Computed values

B2CaO6Ti [R-3] by r2SCAN => D_calc 3.27 g/cc, E_compound − E_competing phases 7 meV per atom, energy of cohesion 6.66 eV per atom
Al2GeMgO6 [R3] by r2SCAN => D_calc 4.55 g/cc, E_compound − E_competing phases 35 meV per atom, energy of cohesion 5.78 eV per atom
CoLiO4P [Cc], element: Li by r2SCAN+U => binding energy averaged over all Li atoms in the crystal 4.58 eV per atom, mean deinsertion voltage from the starting composition to the Li-free host 4.58 V, relative volume increase over the lattice with all lithium extracted -0.5 %, energy of the fully Li-extracted structure relative to competing phases 65 meV per atom, mean Li extraction potential from full to zero Li content 4.58 V
HfAs2O6F2 [P-3] by r2SCAN+rVV10 => magnetic moment per atom 0.00 Bohr magnetons per atom
AgCsF2 [I4/mcm] by HSE06 => calculated energy gap 2.84 eV
ordered W0.75Mo0.25Si2 [C222] by r2SCAN => calculated energy gap 0.00 eV
AlCrMnRu [F-43m] by r2SCAN => volume per atom 13.7 Å³/atom
BeIn2Cl4 [P21] by PBE => volume per atom 30.2 Å³/atom